DFT results

* Al1 B1 N1 P1 (space group P3m1), -1% [1-100] uniaxial strain: SCAN calculated energy gap 1.54 eV
* Fr2CaCl4 (space group I4/mmm): DFT (r2SCAN) ΔEf -2.49 eV/atom